compound; space group; functional; density of states N(E) averaged over approximately E_F ± 0.4 eV [states/eV per atom]
Ti3Zn3N; Fd-3m; HSE06; 0.501